Formula & Case & Method & Remark & Result \\
\hline
interstitial O defect in the near-interface region of a SiO₂/4H-SiC(11̄00) stack & 0.0 Å into the 4H-SiC from interface 2, bonded to 2 Si at charge +1, bonded to 2 Si at charge -2 & hybrid DFT (HSE06) & one site in one model; one charge is only metastable; the defect moves or rebonds away from this site; this method missed its lab check & vertical level above valence band of 4H-SiC (charge +1 to 0) 0.46 eV; relaxation energy after the vertical transition (charge +1 to 0) 0.55 eV; mass-weighted displacement ΔQ between the charge states (+1/0) 1.1 amu^½ Å \\
amorphous Ga-Zn oxide (Ga:Zn = 1:1) & O atom (bonded to 3 Ga at 1.83 to 2.03 Å), defect-free, quenched sample 3 & r2SCAN with semicore states & such values missed their lab check; a learned potential made the glass & quadrupole coupling C_Q of ¹⁷O 5.07 MHz \\